At the r2SCAN+rVV10 level, Pd6/Ru(0001) (lowest-energy non-flat-lying structure) shows a shortest Pd-Pd distance within the cluster of 2.56 Å, a shortest distance to a surface Ru atom of 2.59 Å, a net Bader charge on the cluster of -0.71 e, a net Hirshfeld spin moment on the cluster of 0.0 μB and an adhesion energy against the free cluster frozen in this shape (positive if bound) of 13.89 eV.
According to ωB97M-V/SMD//B3LYP-D4 with 12 explicit outer waters, the ligand substitution reaction [In(H2O)6]³⁺ + CH4N2O → [In(CH4N2O)(H2O)5]³⁺ + H2O in water (ligand, in any protonation state: urea) (remark: this method missed its lab check; the method's mean absolute error on like measurements is 1.8 log units) has a log10 of the binding constant at 25 °C of 0.5 and a standard Gibbs energy of reaction at 25 °C of -2.9 kJ/mol.
At the TASK level, a C vacancy near the interface of SiO2 on 4H-SiC(11-20) (3.8 Å into the 4H-SiC from interface 2, at a site bonded to 4 Si) (remark: one site in one model; includes a wider rearrangement of the stack; the carrier is trapped on other atoms nearby; the same calculation in HSE06 missed its lab check) shows a transition level above valence band of 4H-SiC (0/-2) of 2.47 eV.
At the ωB97M-V//ωB97X-D3(BJ) level, the H⁻ + CClBr2⁺ ion-pair channel of gas-phase CHClBr2 under electron impact (remark: not checked against measurements) shows a thermochemical threshold energy at 0 K of 11.05 eV.
According to r2SCAN+rVV10, the reaction Ga-O + H2 → Ga-H + H-O of one molecule with one Ga-O bond in InGaZnO4 in the amorphous state (at one 1.84 Å bond selected for low product energy, attacked Ga coordinated by 4 O, leaving O by 2 Ga and 1 Zn, its other bonds at 89° and 96° to the breaking bond) (remark: a learned potential made the glass; reducing the cations instead may be far more favourable; leaves out any barrier to the bond's final parting) has a zero-point correction to the transition-state energy (relative to the free gas and the empty glass) of 0.09 eV.
According to ωB97X-D3(BJ), gaseous PFBr2 (name: dibromofluorophosphine) has a Hirshfeld charge on the P atom of 0.26 e, a Hirshfeld charge on the F atom of -0.12 e and a Hirshfeld charge on each Br atom of -0.07 e.
At the ωB97M-V//ωB97X-D3(BJ) level, the gas-phase dissociation YH(vinyl)2 → Y(vinyl)2 + H (remark: not checked against measurements) shows a bond dissociation energy at 0 K of 3.20 eV.
According to r2SCAN + T-matrix and Boltzmann transport, a Mg-on-Si substitution (Mg_Si) in zinc-blende GeSi (modeled as ordered, q = -2 defects at 1E20/cm³, no phonon scattering by electrons or holes) (remark: this method missed its lab check on dopants that give free carriers; the change in the bonds probably reaches beyond the atoms calculated; the real, disordered material conducts heat much less well) has a lattice thermal conductivity at 200 K of 69.1 W/(m K), a lattice thermal conductivity at 400 K of 40.4 W/(m K) and a lattice thermal conductivity at 600 K of 30.2 W/(m K).
At the HSE06 on r2SCAN geometries level, germanium (space group Fd-3m) with a substitutional silicon concentration of 1.4×10²¹ atoms/cm³ (3.12 at.%) (non-SOC calculation, ordered array of neutral impurities, host at its undoped r2SCAN lattice constants, conduction band edge defined at L) (remark: not checked against measurements; the band edge that is followed isn't the host's outermost in this method) shows a calculated band gap of the undoped host of 0.733 eV.
At the rev-vdW-DF2 level, the reaction AlHCl* → AlH* + Cl* on Cu(111) (remark: this method missed its lab check) shows an activation barrier from the adsorbed reactant of 0.47 eV.
According to LC-ωPBE-D3(BJ)/SMD//B3LYP-D4, H2PO4⁻-assisted hydrolysis of the Si–N bond in Si(NH2)2(OH)-NHSiH3 (a silicon nitride cluster model) in aqueous solution (3 additional explicit waters, etchant concentration 1 mol/L, associative mechanism, alternative to the lowest-energy path located) (remark: this method missed its lab check; ωB97M-V's Si-N barriers are far below those from measured etch rates) has a Gibbs energy barrier at 25 °C (largest rise from the reactants or any minimum reached first) of 37.0 kJ/mol.
At the LAK on r2SCAN geometries level, a Zn atom (neighbours O at 1.95, 1.96, 2.03 and 2.46 Å; nearest metal Zn at 3.01 Å; 2.07 Å from the defect) at an O vacancy holding one H (charge 0; as H on metal; the missing O was bonded to 2 Ga and 2 Zn; nearest metals Ga at 1.9 Å, Zn at 2.1 Å, Ga at 2.1 Å, Zn at 3.2 Å and Ga at 3.2 Å) in amorphous Ga-Zn-O with Ga:Zn = 2:1 (remark: a learned potential made the glass; this form is never the stable one in HSE06) shows a net s spin on the atom (in its PAW sphere) of 0.010 electrons, a net p spin on the atom (in its PAW sphere) of 0.011 electrons and a net d spin on the atom (in its PAW sphere) of 0.007 electrons.
According to RPBE on rescaled r2SCAN geometries, a pair of substitutional titanium atoms on the Al sublattice of aluminium (Fm-3m) (supercell size: 108 sites) (remark: not checked against measurements; takes r2SCAN's k-mesh correction, which is too large for this functional; only an order of magnitude, with no vibrational entropy) has a log10 of the equilibrium pairing constant (the pairs' concentration over the product of the lone atoms', all per host atom, in dilute solution at 100 °C) of 2.2 and a log10 of the equilibrium pairing constant (the pairs' concentration over the product of the lone atoms', all per host atom, in dilute solution at 400 °C) of 1.6.
At the HSE06 on r2SCAN geometries level, the recoil ejection of O from the surface of bare rutile SnO2(110) (PKA: outermost O with 2 O–Sn bonds to the surface, direction: outward normal, cell: 1.29 nm², temperature: 0 K) (remark: not checked against measurements; not converged with the k-mesh) shows a frozen-atom removal energy (to take neutral O far away with every atom frozen) of 5.29 eV.
According to a collision-limit estimate on r2SCAN-D4//PBE0-D3(BJ), the gas-phase reaction RhI → Rh + I (remark: not checked against measurements; spin-orbit coupling is treated only roughly; a ground state's spin is unsure; the program warned about an electronic state) has a log10 of an upper bound on the high-pressure rate constant in s⁻¹ (200 °C) of -18.2, a log10 of an upper bound on the high-pressure rate constant in s⁻¹ (300 °C) of -12.5 and a log10 of an upper bound on the high-pressure rate constant in s⁻¹ (400 °C) of -8.5.
At the r2SCAN+rVV10 level, hexagonal wurtzite GaN containing scandium on 50% of cation sites, arranged as whole columns along [0001] (unstrained Ga24Sc24N48 supercell) (remark: this method missed its lab check) shows an optical permittivity perpendicular to c of 5.89 and an optical permittivity along c of 6.02.